Simulation summary

rhombohedral ordered Sn0.1Ge0.3Si0.6 in No. 160, +2.4% isotropic strain within the (0001) plane / DFT-PBEsol (remark: without LO-TO splitting) / top optical phonon: 461 cm⁻¹